DFT results

Zn₃CdS₂Te₂ in Cmm2 by r2SCAN => atomic volume 25.3 A^3/atom
rock-salt tantalum(IV) carbide in Fm3̄m, -2.4% (001) biaxial strain by PBE => crystal density 14.83 g/cm^3, average distance from each atom to its closest neighbor 2.186 angstrom, smallest first-neighbour distance of carbon 2.186 angstrom, maximum first-shell bond length around carbon 2.261 angstrom, strain along the (001) plane normal 0.978 % [experiment: unstrained TaC (Fm-3m): density 14.48 g/cm³ (theoretical density)]